First-principles data

Crystal & System & Method & Remark & Result \\
\hline
(111) surface of silicon with one F atop every top-layer Si atom & etch step ClF(g) → Cl (on the site's own Si) + F (on the site's own Si), with the surface's Si-Si (the named bond) and Si-F parted (the first reaction of ClF near the Si-Si back bond of (*Si)3SiF), in-plane supercell area: 1.15 nm2 & HSE06-D3(BJ)//r²SCAN+rVV10 with a CCSD(T) cluster correction & not checked against measurements & E_ads of the reactant prior to reaction (more negative = stronger binding) -0.08 eV; ΔE_rxn (separated reactants → product) -3.86 eV \\
hydroxylated wurtzite ZnO(0001), with 5.6 bridging OH per nm² & reaction O-ZnEt* + O3 → O-Zn(CH2CH2-OOOH)* (oxidant's insertion; following O-H* + ZnEt2 → O-ZnEt* + C2H6; the grafted Zn is bonded to one O and one OH of the surface), 1.08 nm² cell & r²SCAN+rVV10 & not checked against measurements; an electron probably moves on adsorption; its electronic state is in doubt; the polar slab has an unscreened field; the surface has already gained unpaired spins & adsorption energy before reaction, E(adsorbed) − E(separated) -1.61 eV \\
hydrogen-terminated Si(001)-2×1 surface & reaction SiH4(g) + H* → SiH3* + H2(g) (exchange with a surface group; the two bonds swap partners) at a surface Ge atom next to Si, 2.36 nm² simulation cell & rev-vdW-DF2//r²SCAN+rVV10 & not checked against measurements & adsorption energy before reaction, E(adsorbed) − E(separated) -0.19 eV; overall reaction energy, from separated reactants to separated products -0.33 eV; energy change from separated reactants to products still adsorbed on the surface -0.37 eV; desorption energy E_des (gaseous product) 0.04 eV \\
hydroxylated α-cristobalite SiO₂(101) with 4.9 single silanols per nm² & reaction Y-O-H* + HfCl4 → Y-O-HfCl3* + HCl (next cycle's ligand exchange; following O-H* + YCp3 → O-Y(C5H5)2* + CpH and then O-Y(C5H5)2* + H2O → O-Y(C5H5)(OH)* + CpH and then O-Y(C5H5)(OH)* + H2O → O-Y(OH)2* + CpH; the grafted Y is bonded to three O and one OH of the surface), 1.63 nm² simulation cell & r²SCAN+rVV10 & not checked against measurements; a surface group had already gained or lost an atom, unlike in the equation; the starting fragment isn't quite the equation's & adsorption energy before reaction, E(adsorbed) − E(separated) -2.61 eV; overall reaction energy, from separated reactants to separated products -0.65 eV; E_rxn at the most stable site found (separated products vs. separated reactants) -0.76 eV; energy change from separated reactants to products still adsorbed on the surface -1.29 eV; desorption energy E_des (gaseous product) 0.64 eV \\
Ge(100)-(2×1), with one OH and one H on each dimer, and every OH on the same side of the row & reaction O-H* + Hf(NEtMe)4 → O-Hf(NEtMe)3* + HNEtMe (first ligand exchange), 1.28 nm² cell & HSE06-D3(BJ)//r²SCAN+rVV10 & not checked against measurements; crowded by its periodic images & adsorption energy before reaction, E(adsorbed) − E(separated) -1.44 eV \\
amorphous Si3N4 with 4.3 F and 4.3 NH per nm² & etch step (*N)2SiF2 + H2O(g) → (*N)SiF2(OH) + *NH (H2O breaking the Si-N back bond; once the site has reacted with 1 HF), one Si at the site coordinated before the step to F at 1.58 and 1.58 Å and N at 1.73 and 1.74 Å, 1.16 nm² simulation cell & HSE06-D3(BJ)//r²SCAN+rVV10 & not checked against measurements; one patch of a glass that a learned potential made; one site of one small amorphous model; the surface is metastable, as it has a lower form & E_ads of the reactant prior to reaction (more negative = stronger binding) -0.48 eV; reaction energy relative to the separated reactants, at the most favorable site found -1.22 eV \\